Crystal; Space group; System; Theory; Remark; Surface energy γ [J/m²]; measured
Ni2PAs; P-6m2; (11-20) surface, 7.0 Å film; PBEsol; -; 1.20; -
LiMg2; P63/mmc; (0001) surface, 7.6 Å film; PBE+D3(BJ); -; 0.90; -
O2Ti(001) slab; No. 62; 13.5 Å thick; Buckingham (force field); -; 0.74; O2Ti (rutile, P42/mnm): mean surface energy = 2.2 J/m² (surface enthalpy)
monoclinic O2Zr(010) slab; -; 7.9 Å thick; LDA; doubtful: it includes the strain energy of another functional's geometry; 2.59; O2Zr (monoclinic, P21/c): mean surface energy = 1.9 J/m² (surface enthalpy, derived from calorimetric data)
B2 ClK(110) slab; No. 221; 13.6 Å thick; PET-OMat-S (machine-learned potential); -; 0.18; ClK (Fm-3m): surface energy = 0.11 J/m² (298 K)
LuO3Y(11-20) slab; No. 194; 7.3 Å thick; AM05; doubtful: it includes the strain energy of another functional's geometry; 1.24; -
GeO4Si(001) slab; No. 14; 7.0 Å thick; PBE; -; 1.39; -
BaCaGa4P4; P-3m1; (11-20) surface, 7.9 Å film; r2SCAN; doubtful: it includes the strain energy of another functional's geometry; 0.79; -
Al2CuRu(110) slab; No. 123; 8.7 Å thick; LDA; doubtful: it includes the strain energy of another functional's geometry; 1.99; -
CoGeNiSi(001) slab; No. 11; 11.7 Å thick; PBE; doubtful: it includes the strain energy of another functional's geometry; 1.63; -
L10-ordered GaMn(110) slab; -; 3.8 Å thick; PBEsol; doubtful: it includes the strain energy of another functional's geometry; 1.81; -
ClNZn2(010) slab; No. 33; 10.9 Å thick; PBE+D3; doubtful: it includes the strain energy of another functional's geometry; 0.89; -
Ge2N4Si(010) slab; No. 11; 7.6 Å thick; PBE+D3; doubtful: it includes the strain energy of another functional's geometry; 2.38; -
Cd4HgTe5(100) slab; No. 44; 6.9 Å thick; r2SCAN; doubtful: it includes the strain energy of another functional's geometry; 0.27; -
Hg3S2Te; P3m1; (11-20) surface, 8.8 Å film; PBE+D3(BJ); doubtful: it includes the strain energy of another functional's geometry; 0.24; -
Cu2GeSe3; Cc; (010) surface, 11.8 Å film; PBEsol; -; 0.43; -